DFT results

| compound | space group | system | theory | result |
|---|---|---|---|---|
| SiSn | P3m1 | Pb substituting for Sn (site 1 of 4), 1 in 16 | GW (G0W0 from r2SCAN) | theoretical max. energy gap near EF 0.448 eV; theoretical highest occupied to lowest unoccupied eigenvalue gap 0.448 eV |
| Pb7 S5 Se2 | P-1, No. 2 | (010) surface, 8.5 Å film | HISS | EA 3.7 eV |